Simulation summary

Calculations on TlPaWO6 [Imma] with r²SCAN yield a nearest neighbours (W–O) of 1.91 Å, a nearest neighbours (Pa–O) of 2.17 Å and a nearest neighbours (Tl–O) of 2.64 Å.